DFT results

When Ho3Ge4Si in P-62c is calculated with DFT-r2SCAN (remark: 4f moments left out), the net moment is 0.0 μB/atom.

We ran r²SCAN+rVV10 on Bi2OS2 in P4/nmm and found that its net moment is 0.0 μB/atom.